c-Si, defect pair of a Si vacancy and a F interstitial defect, charge 0, spin 1/2, about Cs symmetry, nucleus: Si with 4 Si at 2.35 to 2.36 Å, 5.82 Å from the atom with the most spin
functional: r²SCAN on HSE06 geometries
remark: the isotropic part lacks core polarization
Fermi-contact hyperfine coupling a for silicon-29: -21.7 MHz
anisotropic HF interaction constant b for ²⁹Si (defined by A∥ = a + 2b): -2.06 MHz

4H-SiC (P63mc), Cl on C's site, 4H polytype, charge 0, spin 1/2, on the hexagonal site of C, about Cs symmetry, nucleus: Si with 4 C at 1.89 to 1.90 Å and 1 Si at 2.64 Å, 2.64 Å from the atom with the most spin
functional: PBEsol on HSE06 geometries
remark: the isotropic part lacks core polarization
Fermi-contact hyperfine coupling a for silicon-29: -26.7 MHz
anisotropic HF interaction constant b for ²⁹Si (defined by A∥ = a + 2b): -1.31 MHz